| formula | system | method | remark | minimum segregation energy over all sites, relative to a substitutional site in bulk Mo (negative if bound) [eV] |
|---|---|---|---|---|
| W at the Σ11 (332)[1-10] symmetric tilt grain boundary in bcc Mo | one solute atom per 0.93 nm² | DFT (r2SCAN) | this method missed its lab check | 0.01 |